RPBE//rev-vdW-DF2 gives BNB* dissociation to BN* + B* at the (0001) surface of ruthenium (remark: not checked against measurements) a reaction energy (each species adsorbed separately) of 0.67 eV.

RPBE//rev-vdW-DF2 gives the reaction Mo(C2H5)I3* → MoI3* + C2H5* on Mo(110) (remark: this method puts whole depositions too far uphill; a bond is so stretched that an adsorbate may be little more than its pieces) a reaction energy (each species adsorbed separately) of -0.36 eV.

r²SCAN+rVV10 predicts that the reaction O-H* + RuO4 → O-RuO3(OH)* at a full inhibitor layer of butanoic acid (bound by nPrCOOH + OH* → C4H7O2* + H2O; 3.4 per nm²) on amorphous SiO₂ with 4.1 OH per 100 Å² of surface (1.45 nm² supercell) (remark: not checked against measurements; one patch of a glass that a learned potential made; the slab has a lower form) has a reaction energy (from the separated reactants to the adsorbed products) of 1.27 eV.